Calculated properties

DFT (r2SCAN) predicts that monoclinic MgBeCd<sub>2</sub>Te<sub>4</sub>(010) surface (Cm, monoclinic) (d<sub>slab</sub> = 6.6 Å) has a surface energy of 0.30 J m-2.
MACE-MPA-0 (machine-learned potential) gives molybdenum-site vanadium in trigonal Na<sub>3</sub>MoCl<sub>6</sub> (P-31c, trigonal) (1-in-4 replacement) a ΔE<sub>sub</sub> of -1.50 eV.
DFT (r2SCAN) gives Al substituting for Pt in CaPtF6 (R-3) (1 in 4) (remark: doubtful) a net spin magnetic moment per cell of 1 Bohr magnetons.
DFT (PBEsol) gives tetragonal IrRh<sub>2</sub>Pt (P4/mmm, tetragonal) a computed band gap E<sub>g</sub> of 0.00 eV.
Measurements on bulk HgS (trigonal) find a band gap of 2.0 eV (approximate value). hybrid DFT (HSE06) gives orthorhombic HgS(001) surface (Pmmn, orthorhombic) (d<sub>slab</sub> = 12.4 Å) a computed band gap E<sub>g</sub> of 0.22 eV.
hybrid DFT (HSE06) predicts that a neutral La vacancy in La2Pd4Ge3Si (P-4m2) (30-atom cell) has a density of states within about 0.4 eV of the Fermi energy of 0.402 states/eV per atom.
DFT (r2SCAN) predicts that a neutral Al vacancy in Hf3AlC2 MAX phase (P63/mmc) (36-atom cell) has a density of states within about 0.4 eV of the Fermi energy of 0.303 states/eV per atom.
DFT (r2SCAN) gives the (110) surface of Ti3Ru2Pt (P4/mmm) (8.8 Å film) a density of states within about 0.2 eV of the Fermi energy of 0.587 states/eV per atom.
In experiments on undoped YVO4 (I41/amd), the band gap is 3.8 eV. HISS gives Te substituting for Y in scheelite-type YVO4 (I41/a) (1 in 4) a computed largest spacing between adjacent energy levels near the Fermi level of 3.428 eV, a computed energy gap between occupied and unoccupied states of 3.428 eV, a net spin magnetic moment per cell of 1 Bohr magnetons and a max. atomic spin moment m<sub>s</sub> of 0.797 Bohr magnetons.
DFT (PBEsol) gives Pd4GeSi3 (Pm) a density of states within about 0.4 eV of the Fermi energy of 0.276 states/eV per atom.
rMS-RPBEl gives the (100) surface of Rh3In (Pmmn) (9.0 Å film) (remark: doubtful: it includes the strain energy of another functional's geometry) a surface energy of 1.48 J m-2.
hybrid DFT (HSE06) predicts that the (110) surface of Ta4Mo5 (I4/mmm) (20.3 Å film) (remark: doubtful: it includes the strain energy of another functional's geometry) has a surface energy of 2.91 J m-2.
hybrid DFT (HSE06) predicts that cubic Pd<sub>2</sub>Si(111) surface (Fm-3m, cubic) (d<sub>slab</sub> = 13.1 Å) has a density of states within about 0.2 eV of the Fermi energy of 0.383 states/eV per atom.
EV93 predicts that Ir<sub>Ti</sub> in half-Heusler TiPtGe (1-in-8 replacement) has a net spin magnetic moment per cell of 1 Bohr magnetons and a max. atomic spin moment m<sub>s</sub> of 0.406 Bohr magnetons.
MACE-MPA-0 (machine-learned potential) predicts that Ni<sub>Fe</sub> in tetragonal FeAlGe (P4<sub>2</sub>/mmc, tetragonal) (1-in-8 replacement) (remark: doubtful) has a ΔE<sub>sub</sub> of -0.47 eV.
DFT (r2SCAN) gives Ag<sub>Hg</sub> (next to 4 S) in trigonal Hg<sub>3</sub>Zn<sub>5</sub>S<sub>3</sub>Se<sub>5</sub> (P3m1, trigonal) (1-in-9 replacement) a cell parameter a of 4.036 Å, a cell length c of 26.91 Å, an average distance from the dopant site to its 4 nearest neighbors of 2.503 Å and a relative change in volume per atom of -0.647 %.